Compound, System, Functional, Remark, Reaction energy of the ligand's uptake [eV]
bare CuO(111) surface, "reaction Cu(acnac)* + Hacnac(g) → Cu(acnac)2* + H* (on O) (acnac = 4-iminopent-2-en-2-olate) at a top Cu atom (originally bonded to 3 O), 1.39 nm² slab cell", HSE06-D3(BJ)//r2SCAN+rVV10, not checked against measurements; a state may be metastable; another spin state is close in energy; includes a change of distant moments; its electronic state is in doubt; r2SCAN+rVV10 distorts this crystal's cell, -0.90